{"compound": "Sc2CoAl8", "space_group": "P4/mmm", "method": "GGA-PBEsol", "density of states N(E) averaged over approximately E_F ± 0.4 eV [states/eV per atom]": 0.339, "G_VRH [GPa]": 74.19, "Young's modulus E in the Hill approximation [GPa]": 178.5, "elastic modulus C11 [GPa]": 205.7, "elastic modulus C12 [GPa]": 45.18, "elastic modulus C13 [GPa]": 49.86}
{"compound": "Ga2Al5P4Bi3", "space_group": "R3m", "method": "r2SCAN+SOC", "density of states N(E) averaged over approximately E_F ± 0.4 eV [states/eV per atom]": 0.109}
{"compound": "orthorhombic WMoN", "space_group": "#59", "method": "GGA-PBEsol", "density of states N(E) averaged over approximately E_F ± 0.4 eV [states/eV per atom]": 0.361, "highest Γ-point phonon frequency of the simulation cell [cm⁻¹]": 592.6, "Mo2N–W2N mixing energy (Pmmn endmembers as reference) [meV per atom]": 8.318}
{"compound": "BaAuSn3", "space_group": "I4mm", "method": "r²SCAN", "density of states N(E) averaged over approximately E_F ± 0.4 eV [states/eV per atom]": 0.269}
{"compound": "cubic In2Ni", "space_group": "#225", "method": "vdW-DF-cx", "remark": "doubtful", "density of states N(E) averaged over approximately E_F ± 0.4 eV [states/eV per atom]": 0.426}
{"compound": "La3As2", "space_group": "C2/m", "method": "r²SCAN", "density of states N(E) averaged over approximately E_F ± 0.4 eV [states/eV per atom]": 0.773, "highest Γ-point phonon frequency of the simulation cell [cm⁻¹]": 175.5}
{"compound": "Sc3Co2Ni", "space_group": "P4/mmm", "method": "HSE06", "density of states N(E) averaged over approximately E_F ± 0.4 eV [states/eV per atom]": 0.300, "spin polarization around the Fermi energy [%]": 51.48, "max. atomic spin moment m_s [Bohr magnetons]": 1.488}
{"compound": "In3N2As", "space_group": "Cm", "method": "WC", "density of states N(E) averaged over approximately E_F ± 0.4 eV [states/eV per atom]": 0.087}
{"compound": "cubic Ni3CoSi8", "space_group": "#221", "system": "-0.75% uniaxial deformation along [110]", "method": "HISS", "density of states N(E) averaged over approximately E_F ± 0.4 eV [states/eV per atom]": 0.094}
{"compound": "monoclinic AgBSe2", "space_group": "#12", "method": "r²SCAN", "density of states N(E) averaged over approximately E_F ± 0.4 eV [states/eV per atom]": 0.290, "highest Γ-point phonon frequency of the simulation cell [cm⁻¹]": 992.8}
{"compound": "Nb2Rh4ZnHg", "space_group": "Cmmm", "method": "r²SCAN", "density of states N(E) averaged over approximately E_F ± 0.4 eV [states/eV per atom]": 0.396, "highest Γ-point phonon frequency of the simulation cell [cm⁻¹]": 228.5, "NbRh2Zn–NbRh2Hg mixing energy (I4/mmm endmembers as reference) [meV per atom]": 13.15}
{"compound": "tetragonal ZnCs2Cl5", "space_group": "#123", "method": "r²SCAN", "density of states N(E) averaged over approximately E_F ± 0.4 eV [states/eV per atom]": 1.192, "highest Γ-point phonon frequency of the simulation cell [cm⁻¹]": 240.6}